Computed values

ZnCl₂* dissociation to ZnCl* + Cl* at the (111) surface of copper / rev-vdW-DF2 (remark: the saddle is mainly another motion than the bond's breaking) / Zn-Cl distance in the transition state (breaking bond): 2.42 Å / magnitude of the transition state's imaginary frequency (rigid slab): 21 cm-1 / net Bader charge on the adsorbate in the transition state: -0.36 e / zero-point correction to the forward barrier: 0.00 eV